DFT results

Q: What does ωB97M-V//ωB97X-D3(BJ) give for the gas-phase dissociative ionization e⁻ + ZnMe(OSiH3) → Zn(OSiH3)⁺ + CH3 + 2 e⁻ (remark: not checked against measurements)?
A: The thermochemical threshold energy at 0 K is 12.05 eV.

Task: estimate the ωB97M-V//ωB97X-D3(BJ) result for the gas-phase dissociative electron attachment e⁻ + InMe(OtBu) → InMe + OtBu⁻ (remark: not checked against measurements).
Answer: thermochemical threshold energy at 0 K 0.15 eV

Q: What does B2GP-PLYP-D3(BJ)//ωB97X-D3(BJ) give for dissociative electron attachment to gas-phase In(SiH3) giving In⁻ + SiH3 (remark: not checked against measurements; an atom's spin-orbit lowering may be too small)?
A: The thermochemical threshold energy at 0 K is 1.84 eV.

Task: estimate the PBE0-D3(BJ)//ωB97X-D3(BJ) result for the gas-phase ion-pair formation e⁻ + MoOCl(NEt2) → MoOCl⁻ + NEt2⁺ (rearranged) + e⁻ (remark: not checked against measurements; a ground state's spin is unsure).
Answer: thermochemical threshold energy at 0 K 7.18 eV

Task: estimate the PBE0-D3(BJ)//ωB97X-D3(BJ) result for the gas-phase ion-pair formation e⁻ + TiCl2(NH3) → TiCl(NH3)⁺ + Cl⁻ + e⁻ (remark: not checked against measurements).
Answer: thermochemical threshold energy at 0 K 7.47 eV

Task: estimate the ωB97M-V//ωB97X-D3(BJ) result for electron-impact ion-pair formation from gas-phase C2H5I giving rearranged CH2ICH2⁺ and H⁻ (parent molecule: iodoethane) (remark: not checked against measurements).
Answer: thermochemical threshold energy at 0 K 10.62 eV

Task: estimate the PBE0-D3(BJ)//ωB97X-D3(BJ) result for the gas-phase dissociative ionization e⁻ + SiH3(OH) → SiH3⁺ + OH + 2 e⁻ (remark: not checked against measurements).
Answer: thermochemical threshold energy at 0 K 13.23 eV

Task: estimate the ωB97M-V//ωB97X-D3(BJ) result for the gas-phase dissociative electron attachment e⁻ + CrO3 → CrO2⁻ + O (remark: not checked against measurements; unsure, as CCSD(T) disagrees; the double hybrid and the other functionals disagree).
Answer: thermochemical threshold energy at 0 K 1.41 eV

Q: What does B2GP-PLYP-D3(BJ)//ωB97X-D3(BJ) give for dissociative electron attachment to gas-phase HfH yielding H⁻ and Hf (remark: not checked against measurements; an atom's spin-orbit lowering may be too small)?
A: The thermochemical threshold energy at 0 K is 2.14 eV.

Task: estimate the B2GP-PLYP-D3(BJ)//ωB97X-D3(BJ) result for the gas-phase dissociative electron attachment e⁻ + EtNH2 → NH2CH2CH2⁻ + H (parent molecule: ethylamine) (remark: not checked against measurements).
Answer: thermochemical threshold energy at 0 K 4.03 eV

Q: What does PBE0-D3(BJ)//ωB97X-D3(BJ) give for the gas-phase DEA reaction Al(SiH3)Cl + e⁻ → Al(SiH3)⁻ + Cl (remark: not checked against measurements)?
A: The thermochemical threshold energy at 0 K is 3.09 eV.

Q: What does r2SCAN-D4//ωB97X-D3(BJ) give for the gas-phase dissociative ionization e⁻ + MoO → Mo⁺ + O + 2 e⁻ (remark: not checked against measurements)?
A: The thermochemical threshold energy at 0 K is 12.81 eV.